LAK on r2SCAN geometries run on non-crystalline In–Ga–Zn oxide with [In]:[Ga]:[Zn] = 10:1:1, In atom (bonded to 5 O; 3.49 Å from the defect) at interstitial H (charge -1; as H on metal; nearest metals In at 1.7 Å, Zn at 2.2 Å, Ga at 3.0 Å, In at 3.1 Å and In at 3.5 Å) (remark: such values missed their lab check, which had only other elements; a learned potential made the glass; usually not the lowest form at this charge; includes a lasting rearrangement of the glass) finished: C_Q (e²qQ/h) of ¹¹⁵In = -292 MHz
r2SCAN with semicore states run on non-crystalline In–Ga–Zn oxide with [In]:[Ga]:[Zn] = 4:1:1, In atom (bonded to 5 O at 2.08 to 2.27 Å), defect-free, quenched sample 5 (remark: such values missed their lab check, which had only other elements; a learned potential made the glass) finished: C_Q (e²qQ/h) of ¹¹⁵In = -272 MHz
r2SCAN with semicore states run on amorphous In-Ga-Zn oxide (In:Ga:Zn = 2:1:2), In atom (bonded to 6 O at 2.10 to 2.50 Å), defect-free, quenched sample 7 (remark: such values missed their lab check, which had only other elements; a learned potential made the glass; the sign means little, as η is near 1) finished: C_Q (e²qQ/h) of ¹¹⁵In = -168 MHz
LAK on r2SCAN geometries run on amorphous In-Ga-O with In:Ga = 2:1, In atom (bonded to 6 O; 3.50 Å from the defect) at interstitial H (charge +1; as a hydroxyl; nearest metals In at 2.5 Å, In at 2.5 Å, In at 2.6 Å, In at 2.9 Å and Ga at 3.0 Å) (remark: such values missed their lab check, which had only other elements; a learned potential made the glass) finished: C_Q (e²qQ/h) of ¹¹⁵In = -240 MHz
r2SCAN run on non-crystalline In–Ga–Zn oxide with [In]:[Ga]:[Zn] = 5:1:6, In atom (bonded to 6 O; 3.68 Å from the defect) at interstitial H (charge -1; as a hydroxyl; nearest metals In at 2.7 Å, Zn at 2.7 Å, Ga at 2.8 Å, Zn at 2.8 Å and Zn at 3.3 Å) (remark: such values missed their lab check, which had only other elements; a learned potential made the glass; it may ionize in a larger cell; metals trap two of the electrons, and in HSE06 such forms are almost never as stable as charge +1; the sign means little, as η is near 1) finished: C_Q (e²qQ/h) of ¹¹⁵In = -164 MHz, asymmetry parameter η of the electric field gradient tensor = 0.90
HSE06 on r2SCAN geometries run on non-crystalline In–Ga–Zn oxide with [In]:[Ga]:[Zn] = 2:3:1, In atom (bonded to 5 O and 1 H; to 6 O without the defect; 2.25 Å from the defect) at an O vacancy holding one H (charge +1; as H on metal; the missing O was bonded to 1 In and 2 Ga; nearest metals Ga at 1.8 Å, In at 2.2 Å, Ga at 2.5 Å, Ga at 3.4 Å and Ga at 3.8 Å) (remark: such values missed their lab check, which had only other elements; a learned potential made the glass) finished: C_Q (e²qQ/h) of ¹¹⁵In = 151 MHz
r2SCAN with semicore states run on amorphous In-Zn-O with In:Zn = 1:1, In atom (bonded to 7 O at 2.21 to 2.36 Å), defect-free, quenched sample 7 (remark: such values missed their lab check, which had only other elements; a learned potential made the glass) finished: C_Q (e²qQ/h) of ¹¹⁵In = 148 MHz
r2SCAN run on amorphous In-Zn-O with In:Zn = 5:1, In atom (bonded to 6 O; 3.29 Å from the defect) at interstitial H (charge -1; as H on metal; nearest metals Zn at 1.8 Å, In at 2.0 Å, In at 3.3 Å, In at 3.3 Å and In at 3.4 Å) (remark: such values missed their lab check, which had only other elements; a learned potential made the glass; usually not the lowest form at this charge) finished: C_Q (e²qQ/h) of ¹¹⁵In = 175 MHz, asymmetry parameter η of the electric field gradient tensor = 0.51
r2SCAN run on non-crystalline In–Ga–Zn oxide with [In]:[Ga]:[Zn] = 3:2:1, In atom (with a share of the trapped electrons; neighbours O at 2.15, 2.24 and 2.32 Å; nearest metal Ga at 2.67 Å; 4.01 Å from the defect) at interstitial H (charge -1; as a hydroxyl; nearest metals Ga at 2.4 Å, In at 2.7 Å, Ga at 2.8 Å, Ga at 3.0 Å and Ga at 3.0 Å) (remark: such values missed their lab check, which had only other elements; a learned potential made the glass; metals trap two of the electrons, and in HSE06 such forms are almost never as stable as charge +1) finished: C_Q (e²qQ/h) of ¹¹⁵In = -422 MHz, asymmetry parameter η of the electric field gradient tensor = 0.48
r2SCAN run on amorphous In-Ga-O with In:Ga = 3:1, In atom (neighbours O at 2.07, 2.11, 2.14 and 2.34 Å; H at 1.73 Å; nearest metal In at 3.45 Å; 1.73 Å from the defect) at interstitial H (charge -1; as H on metal; nearest metals In at 1.7 Å, In at 2.0 Å, In at 3.0 Å, In at 3.3 Å and In at 3.4 Å) (remark: such values missed their lab check, which had only other elements; a learned potential made the glass; usually not the lowest form at this charge) finished: C_Q (e²qQ/h) of ¹¹⁵In = -241 MHz, asymmetry parameter η of the electric field gradient tensor = 0.34
r2SCAN with semicore states run on non-crystalline In–Ga–Zn oxide with [In]:[Ga]:[Zn] = 1:4:1, In atom (bonded to 6 O at 2.07 to 2.33 Å), defect-free, quenched sample 7 (remark: such values missed their lab check, which had only other elements; a learned potential made the glass) finished: C_Q (e²qQ/h) of ¹¹⁵In = 109 MHz
HSE06 on r2SCAN geometries run on amorphous In-Zn oxide (In:Zn = 1:3), In atom (bonded to 4 O; to 5 O without the defect; 2.23 Å from the defect) at an O vacancy (charge 0; the missing O was bonded to 2 In and 2 Zn; nearest metals Zn at 1.8 Å, In at 2.2 Å, In at 2.2 Å, Zn at 2.4 Å and Zn at 3.1 Å) (remark: such values missed their lab check, which had only other elements; a learned potential made the glass; it may ionize in a larger cell) finished: C_Q (e²qQ/h) of ¹¹⁵In = 132 MHz
LAK on r2SCAN geometries run on a-InGaZnO4 obtained at a quenching rate of 3 K ps⁻¹, In atom (bonded to 6 O; 2.83 Å from the defect) at interstitial H (charge -1; as H on metal; nearest metals Ga at 1.8 Å, In at 1.9 Å, Ga at 2.6 Å, In at 2.8 Å and Zn at 3.5 Å) (remark: such values missed their lab check, which had only other elements; a learned potential made the glass; usually not the lowest form at this charge; includes a lasting rearrangement of the glass) finished: C_Q (e²qQ/h) of ¹¹⁵In = -291 MHz
r2SCAN run on non-crystalline In–Ga–Zn oxide with [In]:[Ga]:[Zn] = 3:1:1, In atom (bonded to 5 O; 2.65 Å from the defect) at an O vacancy (charge 0; the missing O was bonded to 3 In and 1 Zn; nearest metals In at 2.0 Å, In at 2.1 Å, Zn at 2.5 Å, In at 2.7 Å and Zn at 2.9 Å) (remark: such values missed their lab check, which had only other elements; a learned potential made the glass; it may ionize in a larger cell) finished: C_Q (e²qQ/h) of ¹¹⁵In = -287 MHz, asymmetry parameter η of the electric field gradient tensor = 0.09
LAK on r2SCAN geometries run on amorphous In-Ga-O with In:Ga = 1:1, In atom (bonded to 4 O; 1.82 Å from the defect) at an O vacancy with one H 3.2 Å away (charge -1; as H on metal; the missing O was bonded to 3 In and 1 Ga; the metals nearest to the vacant site are Ga at 1.7 Å, In at 1.8 Å, In at 2.5 Å, Ga at 3.6 Å and Ga at 3.7 Å) (remark: such values missed their lab check, which had only other elements; a learned potential made the glass; metals trap two of the electrons, and in HSE06 such forms are almost never as stable as charge +1) finished: C_Q (e²qQ/h) of ¹¹⁵In = 300 MHz
HSE06 on r2SCAN geometries run on amorphous In-Ga oxide (In:Ga = 1:5), In atom (with a share of the trapped electrons; neighbours O at 2.14, 2.22, 2.23 and 2.31 Å; nearest metal Ga at 2.74 Å; 2.18 Å from the defect) at an O vacancy (charge 0; the missing O was bonded to 1 In and 2 Ga; nearest metals Ga at 1.6 Å, Ga at 2.1 Å, In at 2.2 Å, Ga at 3.0 Å and Ga at 3.3 Å) (remark: such values missed their lab check, which had only other elements; a learned potential made the glass) finished: C_Q (e²qQ/h) of ¹¹⁵In = -322 MHz, asymmetry parameter η of the electric field gradient tensor = 0.27
HSE06 on r2SCAN geometries run on amorphous In-Zn-O with In:Zn = 2:1, In atom (bonded to 5 O; 3.55 Å from the defect) at interstitial H (charge -1; as H on metal; nearest metals In at 1.8 Å, In at 1.8 Å, In at 3.2 Å, In at 3.5 Å and In at 3.6 Å) (remark: such values missed their lab check, which had only other elements; a learned potential made the glass; usually not the lowest form at this charge; includes a lasting rearrangement of the glass) finished: C_Q (e²qQ/h) of ¹¹⁵In = 113 MHz
LAK on r2SCAN geometries run on amorphous In-Ga-Zn oxide (In:Ga:Zn = 2:1:3), In atom (bonded to 5 O and 1 H; to 6 O without the defect; 1.97 Å from the defect) at an O vacancy holding one H (charge -1; as H on metal; the missing O was bonded to 3 In and 1 Zn; nearest metals In at 2.0 Å, In at 2.1 Å, Zn at 2.4 Å, Zn at 3.2 Å and Zn at 3.2 Å) (remark: such values missed their lab check, which had only other elements; a learned potential made the glass; it may ionize in a larger cell; metals trap two of the electrons, and in HSE06 such forms are almost never as stable as charge +1; includes a lasting rearrangement of the glass) finished: C_Q (e²qQ/h) of ¹¹⁵In = 110 MHz
LAK on r2SCAN geometries run on non-crystalline In–Ga–Zn oxide with [In]:[Ga]:[Zn] = 2:1:1, In atom (bonded to 6 O; 3.78 Å from the defect) at an O vacancy with one H 2.6 Å away (charge -1; as H on metal; the missing O was bonded to 3 In; the metals nearest to the vacant site are In at 1.7 Å, In at 1.8 Å, In at 2.3 Å, In at 3.1 Å and Ga at 3.4 Å) (remark: such values missed their lab check, which had only other elements; a learned potential made the glass; it may ionize in a larger cell; metals trap two of the electrons, and in HSE06 such forms are almost never as stable as charge +1) finished: C_Q (e²qQ/h) of ¹¹⁵In = 108 MHz